Computed values

r2SCAN gives AlBP2 in P-4m2 (remark: doubtful: it includes the strain energy of another functional's geometry) a mixing energy relative to BP and AlP in the F-43m structure of 278.2 meV atom⁻¹.

PBE predicts that Al3BP4 in P-43m (remark: doubtful: it includes the strain energy of another functional's geometry) has a mixing energy relative to BP and AlP in the F-43m structure of 161.1 meV atom⁻¹.